Calculated properties

With HSE06 hybrid DFT, we obtain for chalcopyrite copper aluminum telluride (-0.75% uniaxial strain along [001]) a me* of 0.14 m_e.
Calculations on Mn₆NO in R3̄, #148 with PBEsol+DMFT (remark: not the ground state) yield a computed VBM–CBM gap of 0.00 eV.
Calculations on MgCdRh₈Zn₄Ge₂ in I4/mmm, #139 with WC yield a density of states N(E) averaged over approximately EF ± 0.4 eV of 0.356 states/eV per atom.
With HSE06+D3, we obtain for C₄Cl₄S₃ in P1̄, #2 a distance from Cl to its farthest first-shell neighbor of 2.034 Å.
With SG4, we obtain for AgAuGa₂Se₄ in I4̄, #82 (+0.75% uniaxial strain along [100]) a strain energy Es of 0.133 meV per atom and an axial stress under uniaxial loading (tensile positive) of 0.255 GPa.
With MS2, we obtain for HfTa₃N₄ in C2/m, #12 a density of states N(E) averaged over approximately EF ± 0.2 eV of 0.291 states/eV per atom.
With HSE06 hybrid DFT, we obtain for MgCoAl₄O₈ in F4̄3m, #216 a heat of formation of -2.93 eV per atom.
Calculations on RaN₂ in C2/c, #15 (+1.5% biaxial strain in the (010) plane) with r2SCAN meta-GGA yield a density of states N(E) averaged over approximately EF ± 0.2 eV of 0.592 states/eV per atom, a strain energy Es of 1.952 meV per atom and an average of the two in-plane principal stresses (tension taken as positive) of 1.194 GPa.